Calculated properties

r2SCAN gives Ta2W3Mo2 (R-3m) a density of states within about 0.2 eV of the Fermi level of 0.388 states/eV per atom.

r2SCAN predicts that Ti<sub>2</sub>NiLi<sub>5</sub> (I4/mmm) has a density of states within about 0.2 eV of the Fermi level of 0.739 states/eV per atom.

PBEsol gives Nb<sub>6</sub>V (R-3) (+1.5% equibiaxial strain in (0001)) a density of states within about 0.2 eV of the Fermi level of 1.500 states/eV per atom, an energy relative to the unstrained cell of 3.655 meV/atom and a mean in-plane stress, positive in tension of 2.111 GPa.

r2SCAN gives In2CuVS4 (Amm2) a density of states within about 0.2 eV of the Fermi level of 0.087 states/eV per atom, a spin polarisation near the Fermi level of 65.40 % and a largest spin moment on one atom of 1.865 μB.